Computed values

Calculations on strontium hafnate (SrHfO$_{3}$) [R$\bar{3}$] (for T = 600 K) with r2SCAN yield a frequency below which heat is carried (50%) of 49 cm-1 and a frequency below which heat is carried (90%) of 139 cm-1.

Calculations on Ag1 Cr4 Fe1 Se8 [F$\bar{4}$3m] (for T = 600 K) with r2SCAN yield a frequency below which heat is carried (50%) of 30 cm-1 and a frequency below which heat is carried (90%) of 109 cm-1.

Calculations on Ga1 Nb1 Ni1 [F$\bar{4}$3m] (for T = 600 K) with r2SCAN yield a frequency below which heat is carried (50%) of 117 cm-1 and a frequency below which heat is carried (90%) of 205 cm-1.

Calculations on Br5 La2 [P2$_{1}$/m] (for T = 600 K) with r²SCAN+rVV10 yield a frequency below which heat is carried (50%) of 29 cm-1 and a frequency below which heat is carried (90%) of 81 cm-1.

Calculations on Ir1 O6 Y2 [P2$_{1}$/c] (for T = 300 K) with r2SCAN yield a frequency below which heat is carried (50%) of 50 cm-1 and a frequency below which heat is carried (90%) of 151 cm-1.

With r2SCAN, we obtain for B1 F3 O1 Sr1 [P2$_{1}$/c] (for T = 600 K) a frequency below which heat is carried (50%) of 139 cm-1 and a frequency below which heat is carried (90%) of 876 cm-1.

With r2SCAN, we obtain for C15 TiCr$_{2}$ (for T = 600 K) a frequency below which heat is carried (50%) of 167 cm-1 and a frequency below which heat is carried (90%) of 264 cm-1.

Calculations on potassium bismuth tungstate (KBiW$_{2}$O$_{8}$) [C2/c] (for T = 300 K) with r2SCAN yield a frequency below which heat is carried (50%) of 59 cm-1 and a frequency below which heat is carried (90%) of 415 cm-1.

With r²SCAN+U, we obtain for orthorhombic dysprosium chromite (for T = 300 K) a frequency below which heat is carried (50%) of 65 cm-1 and a frequency below which heat is carried (90%) of 238 cm-1.

Calculations on Ce1 K3 Se6 Y2 [C2/m] (for T = 600 K) with r²SCAN+rVV10 yield a frequency below which heat is carried (50%) of 60 cm-1 and a frequency below which heat is carried (90%) of 126 cm-1.

Calculations on delta1-molybdenum mononitride (for T = 600 K) with r2SCAN yield a frequency below which heat is carried (50%) of 145 cm-1 and a frequency below which heat is carried (90%) of 245 cm-1.

With r²SCAN+rVV10, we obtain for In1 P3 Sr3 [Pnma] (for T = 600 K) a frequency below which heat is carried (50%) of 44 cm-1 and a frequency below which heat is carried (90%) of 119 cm-1.

With r²SCAN+U, we obtain for Co2 Fe1 Ge1 O6 [R3] (for T = 600 K) a frequency below which heat is carried (50%) of 86 cm-1 and a frequency below which heat is carried (90%) of 207 cm-1.

With r2SCAN, we obtain for YScO3 [R-3] (at 600 K) a frequency below which heat is carried (50%) of 70 cm-1 and a frequency below which heat is carried (90%) of 219 cm-1.

With r²SCAN+U, we obtain for Fe1 Ni1 O3 [R3] (for T = 600 K) a frequency below which heat is carried (50%) of 91 cm-1 and a frequency below which heat is carried (90%) of 206 cm-1.

With r²SCAN+U, we obtain for C1 K2 Mn3 O11 V2 [P6$_{3}$/m] (for T = 600 K) a frequency below which heat is carried (50%) of 64 cm-1 and a frequency below which heat is carried (90%) of 252 cm-1.